Calculated properties

| Compound | Symmetry | Case | Theory | Remark | Result | measured |
|---|---|---|---|---|---|---|
| CsCl-type RuAl(110) roughened by a half-monolayer strip of its own atoms between two straight steps | - | step edges separated by terraces of approximately 12.7 Å, cell area in the surface plane 76 Å² | LAK + Boltzmann transport | the same calculation in r2SCAN missed its lab check on pure metals | surface diffuseness 1 − p (0 = fully specular) 0.641; direction-averaged (ρ − ρ$_{bulk}$)·d per surface of a thick film 7.01 μΩ cm nm; excess resistivity–thickness product per surface in the thick-film limit, with current along the [001] step edges 1.03 μΩ cm nm; product of film thickness and extra resistivity from each surface of a thick film, in the [1$\bar{1}$0] direction across the step edges 13.09 μΩ cm nm | - |
| α-Ga$_{2}$O$_{3}$ | - | germanium dopant on a gallium site | r2SCAN with HSE06 band edges + a hydrogenic model with r2SCAN's band mass | the host's gap may be too narrow; this method missed its lab check | (+1/0) charge transition level above the VBM 4.62 eV; (+1/0) charge transition level below the CBM 0.02 eV | Ga2O3 (β, C2/m): defect level below the conduction band 30 meV, or 0.03 eV (for Ge, shallow donor, temperature-dependent Hall effect), defect level below the conduction band 17.5 meV (for Ge, donor) |
| wurtzite InN | #186 | chlorine interstitial defect | DD-RSH-CAM + a hydrogenic model with r2SCAN's band mass | an unsure finite-size correction; a lower state may be missing; this method missed its lab check | (+1/0) charge transition level above the VBM 0.68 eV; (+1/0) charge transition level below the CBM 0.00 eV | - |
| gas-phase reaction SiHF3 → SiF2 + HF | - | - | r2SCAN+rVV10//PBE0-D3(BJ) | the same calculation in ωB97M-V missed its lab check on main-group barriers | enthalpy of activation at 298 K for a single step 351.9 kJ mol⁻¹ | - |
| Si(100)-(2×1):H with H–Si–Si–H dimers | - | Br atom (in Br3Hf; bonded to Hf; one of 3 alike) of the adsorbed product of the step Si-H* + HfBr4 → Si-HfBr3* + HBr, at a coverage of 0.85/nm² | PBEsol ΔSCF on r2SCAN+rVV10 geometries | its lab check passed, but had no case like this; the product may have lower forms | Br 3d5/2 core-electron binding energy (CEBE) from the adsorbate-free substrate's vacuum level on a scale anchored to one measured line 74.63 eV | - |
| single Se interstitial in the interior of a freestanding, 2% biaxially compressed 2H-WSe$_{2}$ monolayer | - | - | rev-vdW-DF2 | the same atoms are lower as another defect; such values missed their lab check | (+2/+1) charge transition level above the VBM -0.37 eV; (+2/+1) charge transition level below the CBM 1.91 eV; (+2/+1) charge transition level relative to the vacuum level -5.60 eV; (+1/0) charge transition level above the VBM 0.47 eV; (+1/0) charge transition level below the CBM 1.08 eV; (+1/0) charge transition level relative to the vacuum level -4.77 eV | - |
| amorphous MoO3 with 4.1 OH per nm² (a model of molybdenum's native oxide) | - | reaction O-H* + RuO4 → O-RuO3(OH)*, 1.46 nm² cell, gas at 10 Pa | transition-state theory on HSE06-D3(BJ)//r2SCAN+rVV10 | r2SCAN+rVV10 missed its lab check on sticking probabilities; an upper limit; from a constrained structure, not a true saddle; one patch of a glass that a learned potential made; the product can fall back, so it assumes a further step that takes 1 s; with estimated vibrations | log10 of the net turnover frequency in s⁻¹ at 150 °C, neglecting competing reactions -19.3; log10 of the net turnover frequency in s⁻¹ at 250 °C, neglecting competing reactions -17.8; log10 of the net turnover frequency in s⁻¹ at 350 °C, neglecting competing reactions -16.8; log10 of the net turnover frequency in s⁻¹ at 450 °C, neglecting competing reactions -16.1 | - |
| gaseous P(OMe) | - | name: methoxophosphorus | B2GP-PLYP-D3(BJ)//ωB97X-D3(BJ) | not checked against measurements | ionisation energy (vertical) 8.19 eV; adiabatic ionisation potential (AIP) 7.87 eV; EA_vert 0.45 eV; EA_adiab 0.57 eV; VDE (anion) 0.66 eV | - |